DFT results

## Ta3Nb2C2N3 [P3m1], neutral N vacancy (next to 6 Ta), 40-atom cell
r2SCAN results
density of states within about 0.4 eV of the Fermi level: 0.421 states/eV per atom

## Zn5CdS5Se [R3, No. 146], neutral O interstitial, supercell size: 24 atoms
r2SCAN results
calculated widest gap near the Fermi level: 2.315 eV
calculated gap between filled and empty levels: 2.315 eV